DFT results

Compound, System, Functional, Remark, 0 K thermochemical limit for the reaction [eV]
gas-phase dissociative electron attachment e⁻ + WCl5(NEtMe) → WCl5⁻ + NEtMe, -, r2SCAN-D4//ωB97X-D3(BJ), not checked against measurements, -0.91
reaction SiHF2Cl(g) + e⁻ → SiHF2⁻(g) + Cl(g), -, B2GP-PLYP-D3(BJ)//ωB97X-D3(BJ), not checked against measurements, 3.32
the gas-phase dissociative electron attachment e⁻ + SnMe(OH)2 → SnMe(OH) + OH⁻, -, r2SCAN-D4//ωB97X-D3(BJ), not checked against measurements, 0.90
reaction PI2(g) + e⁻ → PI⁺(g) + I(g) + 2e⁻, -, PBE0-D3(BJ)//ωB97X-D3(BJ), not checked against measurements, 10.82
gas-phase dissociative ionization e⁻ + GeCl3(OiPr) → GeCl3 + OiPr⁺ (rearranged) + 2 e⁻, -, PBE0-D3(BJ)//ωB97X-D3(BJ), not checked against measurements, 9.16
the gas-phase dissociative electron attachment e⁻ + MoO(OMe) → MoO + OCH3⁻, -, ωB97M-V//ωB97X-D3(BJ), not checked against measurements, 2.99
reaction CHF=CH(g) + e⁻ → C2H2⁺(g) + F(g) + 2e⁻, parent molecule: 2-fluorovinyl radical, r2SCAN-D4//ωB97X-D3(BJ), not checked against measurements, 13.41
reaction NbOBr(g) + e⁻ → NbBr(g) + O⁻(g), -, PBE0-D3(BJ)//ωB97X-D3(BJ), not checked against measurements, 5.92
gas-phase dissociative electron attachment e⁻ + AlMe2(PH3) → AlMe(PH3)⁻ + CH3, -, ωB97M-V//ωB97X-D3(BJ), not checked against measurements, 2.10
gas-phase ion-pair formation e⁻ + Ge(O)Me → GeMe⁺ + O⁻ + e⁻, -, ωB97M-V//ωB97X-D3(BJ), not checked against measurements, 9.96
gas-phase ion-pair formation e⁻ + MoCp2H2 → MoCp2H⁺ + H⁻ + e⁻, -, B2GP-PLYP-D3(BJ)//ωB97X-D3(BJ), not checked against measurements, 8.46
gas-phase ion-pair formation e⁻ + SnH3(tBu) → SnH2(tBu)⁺ + H⁻ + e⁻, -, PBE0-D3(BJ)//ωB97X-D3(BJ), not checked against measurements, 9.32
the gas-phase dissociative electron attachment e⁻ + GeHI → GeI⁻ + H, -, ωB97M-V//ωB97X-D3(BJ), not checked against measurements, 1.27
gas-phase dissociative electron attachment e⁻ + V(OMe)2 → V(OMe)⁻ + OCH3, -, CCSD(T)//ωB97X-D3(BJ), not checked against measurements, 4.27
reaction TaH2F2(g) + e⁻ → TaHF2⁻(g) + H(g), -, ωB97M-V//ωB97X-D3(BJ), not checked against measurements, 2.25
gas-phase ion-pair formation e⁻ + BBr3(thf) → BBr2(thf)⁺ + Br⁻ + e⁻, thf: tetrahydrofuran, ωB97M-V//ωB97X-D3(BJ), not checked against measurements, 5.81
the gas-phase dissociative ionization e⁻ + CF3CHFCF3 → CF3CHFCF2⁺ + F + 2 e⁻, "parent molecule: 1,1,1,2,3,3,3-heptafluoropropane", ωB97M-V//ωB97X-D3(BJ), -, 13.93
ion-pair production in the gas phase (e + NiPr2 → CH3CHNCH(CH3)2⁺ + CH3⁻ + e), parent molecule: diisopropylaminyl radical, PBE0-D3(BJ)//ωB97X-D3(BJ), not checked against measurements, 9.23
the gas-phase dissociative ionization e⁻ + As(NMe2) → As + NMe2⁺ + 2 e⁻, -, PBE0-D3(BJ)//ωB97X-D3(BJ), "not checked against measurements; a ground state's spin is unsure; the ion is taken intact, though it has a lower isomer", 10.89
ion-pair production in the gas phase (e + ZrF(OH)3 → ZrF(OH)2⁺ + OH⁻ + e), -, CCSD(T)//ωB97X-D3(BJ), not checked against measurements, 10.56
gas-phase dissociative ionization e⁻ + Zn(OMe)2 → Zn(OMe)⁺ + OCH3 + 2 e⁻, -, r2SCAN-D4//ωB97X-D3(BJ), not checked against measurements, 11.80
gas-phase dissociative electron attachment e⁻ + ZnMe(NC4H8) → Zn(NC4H8)⁻ + CH3, ligand: pyrrolidino, B2GP-PLYP-D3(BJ)//ωB97X-D3(BJ), not checked against measurements, 1.79
"dissociative electron ionization of gaseous Sr(allyl) to the allyl cation, a neutral strontium atom and 2 electrons", -, B2GP-PLYP-D3(BJ)//ωB97X-D3(BJ), not checked against measurements, 9.53
gas-phase dissociative ionization e⁻ + 1-C4H8 → C2H5⁺ + C2H3 + 2 e⁻, parent molecule: 1-butene, CCSD(T)//ωB97X-D3(BJ), -, 12.31